crystal & system & method & remark & log10(k/s⁻¹) from the adsorbed state at 250 °C \\
\hline
non-crystalline HfO$_{2}$ with 6.7 surface OH groups per square nanometer & reaction O-H* + Hf(NMe2)4 → O-Hf(NMe2)3* + HNMe2 (Hf(NMe2)4 = tetrakis(dimethylamido)hafnium) at a full inhibitor layer of 1-octanethiol (bound by OctSH + OH* → C8H17S* + H2O; 4.2 per nm²), less one molecule per cell,, 10 Pa gas pressure, 1.19 nm² cell & transition-state theory on rev-vdW-DF2//r2SCAN+rVV10 & not checked against measurements; an unconfirmed saddle; one patch of a glass that a learned potential made; with estimated vibrations & -7.0 \\